First-principles data

hexagonal Hf4GaC3 (P63/mmc), nitrogen atom occupying a carbon lattice site (site 2 of 2), 1 out of 18
functional: r2SCAN
remark: doubtful
ΔE_sub: -1.7 eV

GaAs (P42/mnm), Bi substituting for As, 1 in 16
functional: MACE-MPA-0 (machine-learned potential)
ΔE_sub: 1.1 eV